formation of CuH₂I from CuI and H₂ by gas-phase oxidative addition by transition-state theory with Eckart tunneling on PW6B95-D3(BJ)//ωB97X-D3(BJ) (remark: the same calculation in ωB97M-V missed its lab check on rates; needs a change of spin, so may be far slower; may be far slower at low pressure; a path in another spin may be far faster) → log10 of the high-pressure-limit rate constant (cm³ molecule⁻¹ s⁻¹) for the triplet pathway at 100 °C -54.2, log10 of the high-pressure-limit rate constant (cm³ molecule⁻¹ s⁻¹) for the triplet pathway at 200 °C -44.9, log10 of the high-pressure-limit rate constant (cm³ molecule⁻¹ s⁻¹) for the triplet pathway at 300 °C -38.8, log10 of the high-pressure-limit rate constant (cm³ molecule⁻¹ s⁻¹) for the triplet pathway at 400 °C -34.5
gas-phase reaction Al(CH3)3 + HOSiH2OSiH2OH → Al(OSiH2OSiH2OH)(CH3)2 + CH4, path: proton relay through the neighboring OH; second reactant: a molecular model of a pair of neighbouring silanols; surface modeled: silica by transition-state theory with Eckart tunneling on PW6B95-D3(BJ)//ωB97X-D3(BJ) (remark: not checked against measurements; the direct proton transfer may be lower; overstated, as the saddle lies below the reactants) → decadic logarithm of the reaction rate constant in cm³ per molecule per second at 100 °C in the high-pressure limit -11.6, decadic logarithm of the reaction rate constant in cm³ per molecule per second at 200 °C in the high-pressure limit -12.4, decadic logarithm of the reaction rate constant in cm³ per molecule per second at 300 °C in the high-pressure limit -12.9, decadic logarithm of the reaction rate constant in cm³ per molecule per second at 400 °C in the high-pressure limit -13.3
the gas-phase oxidative addition PtCl2(CO)2 + HCl → PtHCl3(CO)2 by transition-state theory with Eckart tunneling on PBE0-D3(BJ)//ωB97X-D3(BJ) (remark: the same calculation in ωB97M-V missed its lab check on rates; may be far slower at low pressure) → decadic logarithm of the reaction rate constant in cm³ per molecule per second at 100 °C in the high-pressure limit -40.8, decadic logarithm of the reaction rate constant in cm³ per molecule per second at 200 °C in the high-pressure limit -35.0, decadic logarithm of the reaction rate constant in cm³ per molecule per second at 300 °C in the high-pressure limit -31.1, decadic logarithm of the reaction rate constant in cm³ per molecule per second at 400 °C in the high-pressure limit -28.4
gas-phase formation of CrH(O)₂Cl and SiH₃SiH₂Cl from CrO₂Cl₂ and Si₂H₆ via ligand exchange by transition-state theory with Eckart tunneling on PW6B95-D3(BJ)//ωB97X-D3(BJ) (remark: not checked against measurements) → decadic logarithm of the reaction rate constant in cm³ per molecule per second at 100 °C in the high-pressure limit -27.6, decadic logarithm of the reaction rate constant in cm³ per molecule per second at 200 °C in the high-pressure limit -24.8, decadic logarithm of the reaction rate constant in cm³ per molecule per second at 300 °C in the high-pressure limit -22.9, decadic logarithm of the reaction rate constant in cm³ per molecule per second at 400 °C in the high-pressure limit -21.6
the gas-phase silylation Si(CH3)3(N(CH3)2) + SiH4 → CH3Si(CH3)2SiH3 + HN(CH3)2 by transition-state theory with Eckart tunneling on CCSD(T)//ωB97X-D3(BJ) (remark: not checked against measurements) → decadic logarithm of the reaction rate constant in cm³ per molecule per second at 100 °C in the high-pressure limit -41.3, decadic logarithm of the reaction rate constant in cm³ per molecule per second at 200 °C in the high-pressure limit -35.5, decadic logarithm of the reaction rate constant in cm³ per molecule per second at 300 °C in the high-pressure limit -31.6, decadic logarithm of the reaction rate constant in cm³ per molecule per second at 400 °C in the high-pressure limit -28.9
silyl-transfer reaction TaI₅ + SiH₂Cl₂ → Ta(SiHCl₂)I₄ + HI in the gas phase by transition-state theory with Eckart tunneling on r2SCAN-D4//ωB97X-D3(BJ) (remark: not checked against measurements) → decadic logarithm of the reaction rate constant in cm³ per molecule per second at 100 °C in the high-pressure limit -30.5, decadic logarithm of the reaction rate constant in cm³ per molecule per second at 200 °C in the high-pressure limit -27.4, decadic logarithm of the reaction rate constant in cm³ per molecule per second at 300 °C in the high-pressure limit -25.3, decadic logarithm of the reaction rate constant in cm³ per molecule per second at 400 °C in the high-pressure limit -23.8
the gas-phase protolysis WF6 + CH3OH → W(CH3O)F5 + HF by transition-state theory with Eckart tunneling on r2SCAN-D4//ωB97X-D3(BJ) (remark: the same calculation in ωB97M-V missed its lab check on rates) → decadic logarithm of the reaction rate constant in cm³ per molecule per second at 100 °C in the high-pressure limit -20.1, decadic logarithm of the reaction rate constant in cm³ per molecule per second at 200 °C in the high-pressure limit -18.8, decadic logarithm of the reaction rate constant in cm³ per molecule per second at 300 °C in the high-pressure limit -17.9, decadic logarithm of the reaction rate constant in cm³ per molecule per second at 400 °C in the high-pressure limit -17.2
gas-phase formation of Ti(C₂H₅)I₃ and Zn(C₂H₅)I from TiI₄ and Zn(C₂H₅)₂ via ligand exchange by transition-state theory with Eckart tunneling on PBE0-D3(BJ)//ωB97X-D3(BJ) (remark: not checked against measurements; part of the path wasn't followed, so the barrier may be higher; overstated, as the saddle lies below the reactants) → decadic logarithm of the reaction rate constant in cm³ per molecule per second at 100 °C in the high-pressure limit -14.2, decadic logarithm of the reaction rate constant in cm³ per molecule per second at 200 °C in the high-pressure limit -14.4, decadic logarithm of the reaction rate constant in cm³ per molecule per second at 300 °C in the high-pressure limit -14.6, decadic logarithm of the reaction rate constant in cm³ per molecule per second at 400 °C in the high-pressure limit -14.6
gas-phase formation of SiCl₃N(CH₃)₂ and SiH₄ from SiHCl₃ and SiH₃N(CH₃)₂ via ligand exchange by transition-state theory with Eckart tunneling on PW6B95-D3(BJ)//ωB97X-D3(BJ) (remark: not checked against measurements; part of the path wasn't followed, so the barrier may be higher) → decadic logarithm of the reaction rate constant in cm³ per molecule per second at 100 °C in the high-pressure limit -26.8, decadic logarithm of the reaction rate constant in cm³ per molecule per second at 200 °C in the high-pressure limit -24.5, decadic logarithm of the reaction rate constant in cm³ per molecule per second at 300 °C in the high-pressure limit -23.0, decadic logarithm of the reaction rate constant in cm³ per molecule per second at 400 °C in the high-pressure limit -21.9
gas-phase abstraction Ti(N(CH3)2)4 + CH3 → Ti(CH3NCH2)(N(CH3)2)3 + CH4 by transition-state theory with Eckart tunneling on r2SCAN-D4//ωB97X-D3(BJ) (remark: not checked against measurements) → decadic logarithm of the reaction rate constant in cm³ per molecule per second at 100 °C in the high-pressure limit -14.4, decadic logarithm of the reaction rate constant in cm³ per molecule per second at 200 °C in the high-pressure limit -14.0, decadic logarithm of the reaction rate constant in cm³ per molecule per second at 300 °C in the high-pressure limit -13.8, decadic logarithm of the reaction rate constant in cm³ per molecule per second at 400 °C in the high-pressure limit -13.6
gas-phase protolysis Ru(C2H5)Cp(CO)2 + N2H4 → Ru(NH2NH)Cp(CO)2 + C2H6 by transition-state theory with Eckart tunneling on PW6B95-D3(BJ)//ωB97X-D3(BJ) (remark: the same calculation in ωB97M-V missed its lab check on rates) → decadic logarithm of the reaction rate constant in cm³ per molecule per second at 100 °C in the high-pressure limit -45.8, decadic logarithm of the reaction rate constant in cm³ per molecule per second at 200 °C in the high-pressure limit -39.4, decadic logarithm of the reaction rate constant in cm³ per molecule per second at 300 °C in the high-pressure limit -35.1, decadic logarithm of the reaction rate constant in cm³ per molecule per second at 400 °C in the high-pressure limit -32.1
silyl-transfer reaction SiH₂I₂ + Si₂H₆ → SiH₃SiH₂I + SiH₃I in the gas phase by transition-state theory with Eckart tunneling on ωB97M-V//ωB97X-D3(BJ) (remark: not checked against measurements) → decadic logarithm of the reaction rate constant in cm³ per molecule per second at 100 °C in the high-pressure limit -45.4, decadic logarithm of the reaction rate constant in cm³ per molecule per second at 200 °C in the high-pressure limit -38.8, decadic logarithm of the reaction rate constant in cm³ per molecule per second at 300 °C in the high-pressure limit -34.5, decadic logarithm of the reaction rate constant in cm³ per molecule per second at 400 °C in the high-pressure limit -31.5
protolytic elimination of HCl from BCl₃ + HN(CH₃)₂ to form BCl₂N(CH₃)₂ in the gas phase by transition-state theory with Eckart tunneling on PW6B95-D3(BJ)//ωB97X-D3(BJ) (remark: the same calculation in ωB97M-V missed its lab check on rates; overstated, as the saddle lies below the reactants) → decadic logarithm of the reaction rate constant in cm³ per molecule per second at 100 °C in the high-pressure limit -14.7, decadic logarithm of the reaction rate constant in cm³ per molecule per second at 200 °C in the high-pressure limit -14.7, decadic logarithm of the reaction rate constant in cm³ per molecule per second at 300 °C in the high-pressure limit -14.6, decadic logarithm of the reaction rate constant in cm³ per molecule per second at 400 °C in the high-pressure limit -14.5
bimolecular gas-phase abstraction step CH₃ + Ga(CH₃)₃ → CH₄ + Ga(CH₂)(CH₃)₂ by transition-state theory with Eckart tunneling on PBE0-D3(BJ)//ωB97X-D3(BJ) → decadic logarithm of the reaction rate constant in cm³ per molecule per second at 100 °C in the high-pressure limit -16.1, decadic logarithm of the reaction rate constant in cm³ per molecule per second at 200 °C in the high-pressure limit -15.4, decadic logarithm of the reaction rate constant in cm³ per molecule per second at 300 °C in the high-pressure limit -14.8, decadic logarithm of the reaction rate constant in cm³ per molecule per second at 400 °C in the high-pressure limit -14.4
protonolysis channel of the gas-phase Al(CH₃)₃ + (CH₃)₃CNH₂ reaction leading to Al((CH₃)₃CNH)(CH₃)₂ + CH₄ by transition-state theory with Eckart tunneling on PW6B95-D3(BJ)//ωB97X-D3(BJ) (remark: the same calculation in ωB97M-V missed its lab check on rates) → decadic logarithm of the reaction rate constant in cm³ per molecule per second at 100 °C in the high-pressure limit -17.1, decadic logarithm of the reaction rate constant in cm³ per molecule per second at 200 °C in the high-pressure limit -16.7, decadic logarithm of the reaction rate constant in cm³ per molecule per second at 300 °C in the high-pressure limit -16.4, decadic logarithm of the reaction rate constant in cm³ per molecule per second at 400 °C in the high-pressure limit -16.1
gas-phase formation of BCl₂N(CH₃)₂ and SiH₃Cl from BCl₃ and SiH₃N(CH₃)₂ via ligand exchange by transition-state theory with Eckart tunneling on r2SCAN-D4//ωB97X-D3(BJ) (remark: not checked against measurements; overstated, as the saddle lies below the reactants) → decadic logarithm of the reaction rate constant in cm³ per molecule per second at 100 °C in the high-pressure limit -13.1, decadic logarithm of the reaction rate constant in cm³ per molecule per second at 200 °C in the high-pressure limit -13.6, decadic logarithm of the reaction rate constant in cm³ per molecule per second at 300 °C in the high-pressure limit -13.9, decadic logarithm of the reaction rate constant in cm³ per molecule per second at 400 °C in the high-pressure limit -14.1
gas-phase reaction Hf(CH3O)(MeCp)2(CH3) + SiH3OH → Hf(OSiH3)(CH3O)(MeCp)(CH3) + MeCpH, second reactant: a molecular model of a lone silanol, in its smallest model; surface modeled: silica; MeCpH: 1-methylcyclopentadiene by transition-state theory with Eckart tunneling on PW6B95-D3(BJ)//ωB97X-D3(BJ) (remark: not checked against measurements) → decadic logarithm of the reaction rate constant in cm³ per molecule per second at 100 °C in the high-pressure limit -23.7, decadic logarithm of the reaction rate constant in cm³ per molecule per second at 200 °C in the high-pressure limit -22.0, decadic logarithm of the reaction rate constant in cm³ per molecule per second at 300 °C in the high-pressure limit -20.9, decadic logarithm of the reaction rate constant in cm³ per molecule per second at 400 °C in the high-pressure limit -20.1
gas-phase reaction Si(CH3)3(N(CH3)2) + cyclo[OSiH2OSiH2OSiH2] → Si(CH3)3(OSiH2OSiH2OSiH2N(CH3)2), second reactant: a molecular model of a siloxane ring of three Si; surface modeled: silica by transition-state theory with Eckart tunneling on PW6B95-D3(BJ)//ωB97X-D3(BJ) (remark: not checked against measurements) → decadic logarithm of the reaction rate constant in cm³ per molecule per second at 100 °C in the high-pressure limit -29.8, decadic logarithm of the reaction rate constant in cm³ per molecule per second at 200 °C in the high-pressure limit -27.0, decadic logarithm of the reaction rate constant in cm³ per molecule per second at 300 °C in the high-pressure limit -25.1, decadic logarithm of the reaction rate constant in cm³ per molecule per second at 400 °C in the high-pressure limit -23.8
protonolysis channel of the gas-phase MoF₆ + CH₃CH(CH₃)OH reaction leading to Mo(CH₃CH(CH₃)O)F₅ + HF by transition-state theory with Eckart tunneling on PW6B95-D3(BJ)//ωB97X-D3(BJ) (remark: the same calculation in ωB97M-V missed its lab check on rates) → decadic logarithm of the reaction rate constant in cm³ per molecule per second at 100 °C in the high-pressure limit -20.7, decadic logarithm of the reaction rate constant in cm³ per molecule per second at 200 °C in the high-pressure limit -19.6, decadic logarithm of the reaction rate constant in cm³ per molecule per second at 300 °C in the high-pressure limit -18.8, decadic logarithm of the reaction rate constant in cm³ per molecule per second at 400 °C in the high-pressure limit -18.3
vapor-phase conversion of TaBr₅ to Ta(N(CH₃)₂)Br₄ by ligand exchange with SiH₃N(CH₃)₂ (byproduct SiH₃Br) by transition-state theory with Eckart tunneling on ωB97M-V//ωB97X-D3(BJ) (remark: not checked against measurements) → decadic logarithm of the reaction rate constant in cm³ per molecule per second at 100 °C in the high-pressure limit -19.2, decadic logarithm of the reaction rate constant in cm³ per molecule per second at 200 °C in the high-pressure limit -18.6, decadic logarithm of the reaction rate constant in cm³ per molecule per second at 300 °C in the high-pressure limit -18.2, decadic logarithm of the reaction rate constant in cm³ per molecule per second at 400 °C in the high-pressure limit -17.9
gas-phase oxidative addition Rh(hfac)(CO)2 + SiH4 → RhH(SiH3)(hfac)(CO)2, hfac: hexafluoroacetylacetonate by transition-state theory with Eckart tunneling on PW6B95-D3(BJ)//ωB97X-D3(BJ) (remark: the same calculation in ωB97M-V missed its lab check on rates; may be far slower at low pressure) → decadic logarithm of the reaction rate constant in cm³ per molecule per second at 100 °C in the high-pressure limit -20.8, decadic logarithm of the reaction rate constant in cm³ per molecule per second at 200 °C in the high-pressure limit -19.1, decadic logarithm of the reaction rate constant in cm³ per molecule per second at 300 °C in the high-pressure limit -18.0, decadic logarithm of the reaction rate constant in cm³ per molecule per second at 400 °C in the high-pressure limit -17.2
protolytic elimination of HCl from WOCl₄ + N₂H₄ to form WO(NH₂NH)Cl₃ in the gas phase by transition-state theory with Eckart tunneling on ωB97M-V//ωB97X-D3(BJ) (remark: this method missed its lab check on rates; overstated, as the saddle lies below the reactants) → decadic logarithm of the reaction rate constant in cm³ per molecule per second at 100 °C in the high-pressure limit -12.9, decadic logarithm of the reaction rate constant in cm³ per molecule per second at 200 °C in the high-pressure limit -13.3, decadic logarithm of the reaction rate constant in cm³ per molecule per second at 300 °C in the high-pressure limit -13.5, decadic logarithm of the reaction rate constant in cm³ per molecule per second at 400 °C in the high-pressure limit -13.6
silyl-transfer reaction Al(CH₃)₂Cl + Si₂H₆ → Al(SiH₃)(CH₃)₂ + SiH₃Cl in the gas phase by transition-state theory with Eckart tunneling on PW6B95-D3(BJ)//ωB97X-D3(BJ) (remark: not checked against measurements) → decadic logarithm of the reaction rate constant in cm³ per molecule per second at 100 °C in the high-pressure limit -33.0, decadic logarithm of the reaction rate constant in cm³ per molecule per second at 200 °C in the high-pressure limit -29.1, decadic logarithm of the reaction rate constant in cm³ per molecule per second at 300 °C in the high-pressure limit -26.5, decadic logarithm of the reaction rate constant in cm³ per molecule per second at 400 °C in the high-pressure limit -24.6
the gas-phase ligand exchange Pt(MeCp)(CH3)3 + SiH2I2 → Pt(MeCp)(CH3)2I + SiH2ICH3 by transition-state theory with Eckart tunneling on r2SCAN-D4//ωB97X-D3(BJ) (remark: not checked against measurements; part of the path wasn't followed, so the barrier may be higher) → decadic logarithm of the reaction rate constant in cm³ per molecule per second at 100 °C in the high-pressure limit -35.1, decadic logarithm of the reaction rate constant in cm³ per molecule per second at 200 °C in the high-pressure limit -31.3, decadic logarithm of the reaction rate constant in cm³ per molecule per second at 300 °C in the high-pressure limit -28.7, decadic logarithm of the reaction rate constant in cm³ per molecule per second at 400 °C in the high-pressure limit -26.9